Simulation summary

r2SCAN predicts that Ni₁₇Co₁₆Lu₁₅ (F4̄3m, #216) has a ΔH_f of -0.28 eV/atom.
As measured, TiC (Fm-3m) has a formation enthalpy of -44.1 kcal/mol (298 K, composition TiC0.996, corrected with newer TiO2 formation heat, combustion calorimetry). PBEsol predicts that rock-salt TiC (Fm-3m) has a ΔH_f of -0.91 eV/atom.